First-principles data

With PET-OMat-S (machine-learned potential), we obtain for Ba2Ge3Sn (space group Pmm2, no. 25) an atomic volume of 31 A^3/atom.
Calculations on HfSnSe4 (space group P2/m) with rVV10 yield a lowest zone-center optical phonon frequency (negative if imaginary) of 33.04 1/cm.
With HSE06, we obtain for GePb2Te3 (space group P-3m1, no. 164) (at 6 GPa) a computed minimum vertical band gap of 0.744 eV.
Calculations on LaY2Si6 (space group R-3m) with sX-LDA yield a DOS within ~0.2 eV of EF of 0.552 states/eV per atom.